Task: estimate the r2SCAN+rVV10 result for the reaction Ru(tmm)(CO)3 → Ru(tmm)(CO)2* + CO (Ru(tmm)(CO)3 = tricarbonyl(trimethylenemethane)ruthenium) at a full inhibitor layer of benzoic acid (bound by PhCOOH + OH* → C7H5O2* + H2O; 0.7 per nm²) on SiOCH model surface of methylated a-SiO2 (2.8 Si-CH3/nm², 1.4 OH/nm²) (simulation cell cross-section 1.45 nm²) (remark: not checked against measurements; one patch of a glass that a learned potential made; the slab may have a lower form).
Answer: saddle-point energy relative to the isolated reactants 1.11 eV, activation energy from the adsorbed state 1.71 eV, ΔE‡ shift of the TS level by the inhibitor (inhibited − uninhibited, best site on each) -0.09 eV, ΔE, separated reactants → adsorbed products 0.76 eV and energy of the separated products relative to the separated reactants 1.08 eV